Calculated properties

low-density a-InGaZnO$_4$ (ρ = 5.53 g/cm³), O atom (bonded to 2 In and 1 Ga; 3.75 Å from the defect) at an O vacancy (charge 0; the missing O was bonded to 2 In and 1 Ga; nearest metals In at 1.9 Å, In at 2.0 Å, Ga at 2.9 Å, Zn at 3.9 Å and Zn at 4.0 Å)
functional: DFT-r2SCAN
remark: not checked against measurements; a learned potential made the glass; with the core hole its sign may differ
initial-state O 1s core-level binding energy shift relative to the O average in the defect-free film: -0.40 eV
initial-state contribution to the O 1s binding energy shift, referenced to the same atom with no defect present: -0.12 eV